Computed values

With rev-vdW-DF2, we obtain for orthorhombic Ca₂Cu₂Ga in No. 71 a density of 4.50 g/cm³, an energy above competing phases of -9 meV/atom and a states at Fermi level of 0.46 per eV per atom.

With r²SCAN, we obtain for orthorhombic TaNb₄C₅ in No. 71 a density of 9.06 g/cm³, an energy above competing phases of 12 meV/atom, a cohesive energy of 7.82 eV/atom and a states at Fermi level of 0.35 per eV per atom.